Calculated properties

MgO (magnesia) (space group No. 225), interstitial Ar | DD-RSH-CAM (remark: the carriers may be the host's own; a lower state may be missing; a charge may not be stable; the guest may have taken a host atom's site; a further charge may be stable; this method missed its lab check) | maximum stable charge state: 3 e
calcium- and hafnium-codoped wurtzite AlN, with 16.7% and 16.7% of cation sites occupied, respectively, (0001) film, equibiaxial strain -2%, one SQS realization, cell contents Al32Ca8Hf8N48 | DFT (PBEsol) (remark: not checked against measurements) | a-axis lattice constant: 3.237 Å | unit-cell edge c: 5.243 Å
an isolated pair of neutral Li and Xe atoms, lowest electronic state found, spin-unrestricted | scalar-relativistic r2SCAN | ⟨S**2⟩ at r = 0.35 Å: 0.75 | ⟨S**2⟩ at r = 0.4 Å: 0.75 | ⟨S**2⟩ at r = 0.45 Å: 0.75 | ⟨S**2⟩ at r = 0.5 Å: 0.75 | ⟨S**2⟩ at r = 0.6 Å: 0.75 | ⟨S**2⟩ at r = 0.7 Å: 0.75
elementary step Al(CH3)Cl* + * → Al(CH3)* + Cl* on Ru(0001) | RPBE//rev-vdW-DF2 | activation energy (E_a) relative to the adsorbed reactant state: 0.04 eV
gaseous SbMe2Ph | PBE0-D3(BJ) | permanent dipole moment: 0.70 D | ε_HOMO: -6.56 eV | computed energy difference between the LUMO and the HOMO: 5.92 eV | ZPE: 428.0 kJ/mol | standard molar entropy S°_m(298 K): 431 J/(mol K) | wavenumber of the strongest IR-active mode in the harmonic approximation: 746 cm⁻¹
ion-pair production in the gas phase (e + RhCl(PF3)2 → PF3⁺ + RhCl(PF3)⁻ + e) | ωB97M-V//ωB97X-D3(BJ) (remark: not checked against measurements) | thermochemical threshold at 0 K: 10.19 eV
In-Ga-Zn oxide (amorphous, 3:1:1 metal atomic ratio), O vacancy holding two H (charge +1; as two H on metals; the missing O was bonded to 1 In and 3 Zn; nearest metals Zn at 2.0 Å, Zn at 2.1 Å, In at 2.2 Å, Zn at 2.8 Å and Zn at 3.3 Å) | DFT (r2SCAN) (remark: not checked against measurements; a learned potential made the glass; the structure isn't a minimum in HSE06; this form is never the stable one in HSE06) | standard deviation of the complete electron paramagnetic resonance line shape from hyperfine coupling to indium, gallium and hydrogen nuclei: 12.4 mT | rms EPR linewidth ΔB_rms (whole pattern, In, Ga and H hyperfine structure, top-contributing nucleus left out): 6.6 mT | spin-density participation ratio normalised to a cell of about 170 atoms: 0.069
removal of NH3 from gaseous CoCl2(NH3) to leave CoCl2 | PBE0-D3(BJ)//ωB97X-D3(BJ) (remark: not checked against measurements) | bond dissociation energy (BDE) at 0 K: 1.12 eV
hydrogen-terminated Si(001)-2×1 surface, reaction SnCl4(g) + H* → SnCl3* + HCl(g) (exchange with a surface group; the two bonds swap partners) at a surface Ge atom next to Ge, A = 2.36 nm² per surface cell | r2SCAN+rVV10 (remark: other bonds change too) | Sn-Ge bond length of the newly formed bond in the product: 2.61 Å
MoSi2-type Zr2Pd, structure optimized with r2SCAN | DFT (r2SCAN) | ρ₀λ product along a (constant mean free path approximation): 12.2 ×10⁻¹⁶ Ω m² | ρλ along the c axis at constant λ: 13.9 ×10⁻¹⁶ Ω m² | product of bulk resistivity and electron mean free path ρ_0λ (constant λ, conductivity averaged over directions): 12.7 ×10⁻¹⁶ Ω m²
gas-phase dissociation Ta(NtBu)Br → Ta(NtBu) + Br | ωB97M-V//ωB97X-D3(BJ) (remark: not checked against measurements; includes a large, rough spin-orbit shift; a ground state's spin is unsure; spin-contaminated) | bond dissociation energy (BDE) at 0 K: 3.79 eV
r-TiO2 (rutile phase), (111) film, in-plane lattice parameters shifted 25% of the way to those of RuO2, space group C2/m, axes a ≤ b as in the ideal rutile cell | DFT-LDA (remark: the same calculation in PBEsol on the r2SCAN+rVV10 structure missed its lab check) | ion-clamped dielectric constant in the a direction: 7.48 | ε^∞_bb: 7.48 | cc component of the high-frequency dielectric tensor ε_∞: 8.85